[revTPSS] lithium bismuthate in R-3, #148: formation energy = -1.24 eV/atom
[PBE] SbNbBi2I2 in P-6m2 (remark: doubtful: it includes the strain energy of another functional's geometry): formation energy = 0.19 eV/atom
[PBEsol] V6PtPd in Pm-3, #200: formation energy = -0.31 eV/atom
[PBE+U] Mn2FeVO6 in P-1, #2: formation energy = -2.02 eV/atom
[PBE+U] Ba4V6MoO16 in Fmm2: formation energy = -2.65 eV/atom
[rSCAN] ordered AlP0.875As0.125 in Cm, #8 (remark: doubtful: it includes the strain energy of another functional's geometry): formation energy = -0.43 eV/atom
[PBE] Sr3Rh2S7 in I4/mmm, #139 (remark: doubtful: it includes the strain energy of another functional's geometry): formation energy = -1.01 eV/atom
[PBEsol] Mg3SbH3 in Pm-3m, #221: formation energy = 0.23 eV/atom